formula, symmetry, system, method, remark, 0–0 transition energy for hole capture starting from charge state +1 [eV], lattice relaxation energy for hole capture by the +1 charge state [eV], average phonon energy ⟨ħω⟩ for hole trapping at a defect of charge +1 [meV], "S (Huang–Rhys, lower bound) for h⁺ capture at q = +1", "ΔEb (classical, nonradiative hole capture, q = +1) [eV]", PL peak position for radiative hole capture by the +1 charge state [eV]
rhombohedral YOF, R-3m, Re on Y's site, DD-RSH-CAM, a charge may not be stable, 4.79, 2.08, 66, 31.4, 0.88, 2.71